Computed values

At the r²SCAN level, I substituting for Cl in matlockite-type BaFCl (space group P4/nmm) (1 in 8) shows a length of lattice vector a of 4.446 Å, a lattice parameter c of 7.327 Å, a mean distance between the dopant and its 9 nearest neighbours of 3.433 Å and a relative variation of the volume per atom of 3.502 %. At the r²SCAN level, a (001)-oriented BiGaRu₂ surface (space group P2₁, No. 4) (15.2 Å film) shows a density of states within about 0.2 eV of the Fermi energy of 0.796 states/eV per atom.